Calculated properties

Within PBEsol, GeSi5N8 in Pm is found to have a hole mass (harmonic mean over directions) of 1.030 m_e.